First-principles data

formula	space group	case	method	remark	result
BaScCuSe<sub>3</sub>	P2<sub>1</sub>/m, monoclinic	(010) face, 6.0 Å thick film	HSE06 hybrid DFT	-	electron affinity 3.09 eV
BeP<sub>2</sub>	C2/c, monoclinic	-	HSE06 hybrid DFT	-	calculated largest gap near E<sub>F</sub> 1.553 eV; calculated gap between the highest occupied and lowest unoccupied levels 1.553 eV
Sc5Ru4Ga	P4/mmm	(101) surface, 9.4 Å film	HSE06 hybrid DFT	-	calculated band gap 0.00 eV
CsRbAuP	P2<sub>1</sub>/m, monoclinic	neutral H interstitial defect (H<sub>i</sub>), 32-site supercell	DFT (PBEsol)	doubtful	net spin magnetisation per cell 0.499 Bohr magnetons; maximum site-projected spin moment 0.017 Bohr magnetons
Ba<sub>3</sub>Lu<sub>2</sub>O<sub>6</sub>	I4/mmm, tetragonal	(101) face, 4.2 Å thick film	HSE06 hybrid DFT	-	calculated minimum direct energy gap 3.726 eV
BaMg2AuAg	I4mm	Sr substituting for Ba, 1 in 5	DFT (PBEsol)	-	ΔE<sub>sub</sub> -0.04 eV
Ti<sub>2</sub>W<sub>3</sub>N<sub>5</sub>	P-6m2, hexagonal	substitutional C on the N site (C<sub>N</sub>) (site 2 of 3), on 1 of 20 sublattice sites	HSE06 hybrid DFT	-	mean density of states in a window of roughly ±0.4 eV centred on E<sub>F</sub> 0.157 states/eV per atom
TiMoSe<sub>4</sub>	Cm, monoclinic	neutral Se-on-Mo antisite (Se<sub>Mo</sub>), 36-site supercell	HSE12s	-	mean density of states in a window of roughly ±0.4 eV centred on E<sub>F</sub> 0.244 states/eV per atom